Within WC, intermetallic Fe5Co3PtNi (P4mm) is found to have a net moment of 1.9 μB/atom. the niobium molybdenum nitride Nb3MoN4 (P-6m2) (+0.5% biaxial strain parallel to (0001)) was studied in CHGNet 0.3.0 (machine-learned potential), where its energy relative to the unstrained cell equals 0.359 meV/atom and its mean in-plane stress, positive in tension equals 0.999 GPa. Within TPSS, the strontium zinc hydride Sr2ZnH6 (I4/mmm) is found to have a calculated band gap of 1.6 eV. the yttrium scandium gallium nitride YScGaN3 (Imm2) was studied in DFT (PBEsol), where its volume equals 12 Å³/atom.